DFT results

## Ga2AlB3N6 (space group P-6)
r²SCAN+rVV10 results
remark: doubtful
reciprocal of the direction-averaged inverse hole effective mass: 2.772 m_e

## NiO (nickelous oxide) (space group #166), (11-20) biaxial strain, ε = +2%
GGA-PBEsol results
remark: doubtful
reciprocal of the direction-averaged inverse hole effective mass: 0.794 m_e
measured: unstrained NiO (rocksalt, Fm-3m): hole mass 6 m_e

## SnHfSSe3 (space group #156), (0001) biaxial strain, ε = -1%
TPSS results
remark: doubtful: the gap is so narrow that the bands may be inverted
reciprocal of the direction-averaged inverse hole effective mass: 0.266 m_e

## ordered AuAlSe1.5Te0.5 (space group #5)
mBJ results
remark: doubtful
reciprocal of the direction-averaged inverse hole effective mass: 0.814 m_e

## InGaTe2, sheet
GGA-PBEsol results
remark: doubtful
reciprocal of the direction-averaged inverse hole effective mass: 0.236 m_e

## ordered Mg0.25Zn0.75O (space group #156), pressurized to 12 GPa
GGA-PBEsol results
reciprocal of the direction-averaged inverse hole effective mass: 0.746 m_e

## WHfO5 (space group #26)
GGA-PBEsol results
remark: doubtful
reciprocal of the direction-averaged inverse hole effective mass: 5.385 m_e

## ZnBe3O3S (space group #6)
GGA-PBE results
remark: doubtful
reciprocal of the direction-averaged inverse hole effective mass: 0.587 m_e

## LiI (lithium iodide) (space group #194)
WC results
remark: doubtful
reciprocal of the direction-averaged inverse hole effective mass: 0.839 m_e

## AlScLu2O6 (space group #123)
GGA-PBEsol results
reciprocal of the direction-averaged inverse hole effective mass: 0.828 m_e
polycrystalline shear modulus in the Voigt-Reuss-Hill approximation: 109.6 GPa
aggregate Young's modulus Y (VRH): 277.2 GPa
c11: 343.7 GPa
c12: 161.8 GPa

## C40 chromium disilicide, uniaxially strained by -2.4% along [0001]
r²SCAN results
reciprocal of the direction-averaged inverse hole effective mass: 1.149 m_e
E_strain: 9.122 meV per atom
applied uniaxial stress (σ > 0 for tension): -10.74 GPa
measured: unstrained CrSi2 (C40, P6222): hole mass 3.2 m_e (density-of-states)

## ordered Cd0.2Zn0.8S (space group #156), (0001) biaxial strain, ε = +1%
r²SCAN results
reciprocal of the direction-averaged inverse hole effective mass: 0.684 m_e
E_strain: 1.635 meV per atom
mean in-plane stress σ∥ (positive = tensile): 1.299 GPa

## Ca3O2Se (space group #164)
LDA (VWN) results
reciprocal of the direction-averaged inverse hole effective mass: 0.523 m_e

## Sn2ScKO6 (space group #38)
GGA-PBEsol results
reciprocal of the direction-averaged inverse hole effective mass: 1.562 m_e

## alpha-caustic soda, under uniaxial strain of -1.5% in the [100] direction, other dimensions fixed
LAK results
remark: doubtful: the cells may differ in a second way, such as a distortion that only some of them made, so their differences needn't come from the stated change
reciprocal of the direction-averaged inverse hole effective mass: 1.462 m_e
applied uniaxial stress (σ > 0 for tension): -1.472 GPa

## Sn2HfSiO8 (space group C2)
GGA-PBE results
remark: doubtful
reciprocal of the direction-averaged inverse hole effective mass: 7.476 m_e

## ordered Hf0.5Ti0.5GeO4 (space group #12), +2% biaxial strain in (010), no Poisson relaxation
r²SCAN results
reciprocal of the direction-averaged inverse hole effective mass: 1.858 m_e
E_strain: 11.69 meV per atom
mean in-plane stress σ∥ (positive = tensile): 8.967 GPa

## KInH2O2 (space group Pm)
r²SCAN results
reciprocal of the direction-averaged inverse hole effective mass: 0.061 m_e

## SnF4 (stannic fluoride) (space group #139), pressurized to 2 GPa
r²SCAN+D3(BJ) results
remark: doubtful
reciprocal of the direction-averaged inverse hole effective mass: 3.003 m_e

## InAlLuScO6 (space group #146)
GGA-PBE results
remark: doubtful
reciprocal of the direction-averaged inverse hole effective mass: 2.136 m_e

## vacancy-ordered double perovskite cesium hexaiodoplatinate(IV), (111) biaxial strain, ε = +1.6%
r²SCAN+rVV10 results
remark: doubtful
reciprocal of the direction-averaged inverse hole effective mass: 0.888 m_e

## w-BN (space group P63mc), +2.4% uniaxial strain along [1-100]
DFT-LDA results
reciprocal of the direction-averaged inverse hole effective mass: 0.700 m_e
E_strain: 9.764 meV per atom
applied uniaxial stress (σ > 0 for tension): 21.97 GPa

## ordered CdS0.2Se0.4Te0.4 (space group #160)
r²SCAN+D3(BJ) results
reciprocal of the direction-averaged inverse hole effective mass: 0.253 m_e

## vacancy-ordered double perovskite K2TiCl6 (space group Fm-3m)
MS2 results
remark: doubtful
reciprocal of the direction-averaged inverse hole effective mass: 1.439 m_e

## ScI3O9 (space group P63)
DFT-LDA results
remark: doubtful
reciprocal of the direction-averaged inverse hole effective mass: 4.296 m_e

## Al2GaIn3N6 (space group #8), (001) biaxial strain, ε = -1.2%
rev-vdW-DF2 results
reciprocal of the direction-averaged inverse hole effective mass: 0.381 m_e

## PbRbI2Br (space group #123), pressurized to 1 GPa
rVV10 results
reciprocal of the direction-averaged inverse hole effective mass: 0.132 m_e

## half-Heusler TaFeSb (space group F-43m)
WC results
reciprocal of the direction-averaged inverse hole effective mass: 0.922 m_e
polycrystalline shear modulus in the Voigt-Reuss-Hill approximation: 95.42 GPa
aggregate Young's modulus Y (VRH): 245.1 GPa
c11: 354.4 GPa
c12: 107.1 GPa

## PdP2 (palladium diphosphide) (space group #15), (001) biaxial strain, ε = +0.5%
GGA-PBEsol results
reciprocal of the direction-averaged inverse hole effective mass: 0.840 m_e
E_strain: 0.528 meV per atom
mean in-plane stress σ∥ (positive = tensile): 1.062 GPa

## GaAl3O6 (space group Cm), +1.6% uniaxial strain along [001]
GGA-PBEsol results
reciprocal of the direction-averaged inverse hole effective mass: 3.229 m_e
E_strain: 1.932 meV per atom
applied uniaxial stress (σ > 0 for tension): 4.090 GPa

## ordered GaSe0.25S0.75 (space group #156), (0001) biaxial strain, ε = -0.8%
PBE+D3 results
reciprocal of the direction-averaged inverse hole effective mass: 0.369 m_e

## ordered Hf0.25Ti0.75O2 (space group #10), (001) biaxial strain, ε = -1.5%
GFN1-xTB (tight binding) results
reciprocal of the direction-averaged inverse hole effective mass: 0.831 m_e
E_strain: 3.213 meV per atom
mean in-plane stress σ∥ (positive = tensile): -3.472 GPa